| formula | symmetry | case | experimental value | method | remark | result |
|---|---|---|---|---|---|---|
| SiO₂ | P1 | V_O⁰ (site 1 of 8), 24-atom simulation cell, Si-rich chemical potentials | - | PET-OMAD-S+D3(BJ) (machine-learned potential) | - | E_form 1.35 eV |
| BiSbSeTe₂ | R3m | - | - | RPBE+D3 | - | lowest zone-centre optic mode frequency (negative when imaginary) 43.46 cm⁻¹ |
| PtCoO₂ | R3̄m | Cu_Co, 14.3% Cu-doped | - | GGA-PBEsol | - | spin polarization P close to the Fermi level -14.92 % |
| SrAuSi₃ | I4mm | - | - | GGA-PBEsol | - | DOS within ~0.4 eV of E_F 0.271 states/eV per atom |
| InGaPAs | P3m1 | - | - | GGA-PBEsol | - | lattice parameter a 4.064 angstrom; lattice constant c 13.45 angstrom |
| ZrGeSb | P4/nmm | - | - | GGA-PBEsol | - | mean atomic volume 20.6 Å³/atom |
| RbInS₂ | I4/mcm | Inᵢ⁰, supercell size: 32 atoms, reference: pure elements | - | r²SCAN | - | E_form 3.87 eV |
| SiC | P3m1 | neutral O interstitial, 40-atom cell | undoped SiC (hexagonal, P63mc): band gap 3.26 eV | HSE | - | theoretical widest DOS gap near the Fermi level E_F 2.366 eV; theoretical energy separation between the highest filled and lowest empty states 2.366 eV |
| SnBiSbSe₄ | - | Cd_Bi in a sheet, 1 out of 4 | - | PBE+D3(BJ) | doubtful: it includes the strain energy of another functional's geometry | energy of substitution 0.38 eV |
| Ru2N | R-3m | (11-20) surface, 4.1 Å film | - | GGA-PBE | - | work function Φ 5.17 eV |
| Li₂Mg | Cmcm | (100) surface, thickness t = 4.9 Å | - | BLYP | - | surface energy 0.39 J/m^2 |
| cubic LuCu₅ | - | Cu_Lu⁰, 24-atom simulation cell, Lu-rich chemical potentials | - | r²SCAN | - | E_form 2.64 eV |
| Ti₇CrCN₃ | C2 | - | - | MACE-MPA-0 (machine-learned potential) | - | formation energy per atom -1.02 eV/atom |
| W₂MoSi₆ | C222 | (001) surface, thickness t = 19.8 Å | - | PET-OMAD-S+D3(BJ) (machine-learned potential) | - | surface energy 2.81 J/m^2 |
| TiRuGe | P4/nmm | - | - | GGA-PBEsol | - | lattice parameter a 3.944 angstrom; lattice constant c 6.066 angstrom; theoretical density 7.800 g cm⁻³; mean nearest-neighbor separation 2.579 angstrom; minimum interatomic distance 2.550 angstrom |
| bcc W | - | (111) surface, thickness t = 4.6 Å | - | GGA-PBE | doubtful | DOS within ~0.2 eV of E_F 0.624 states/eV per atom |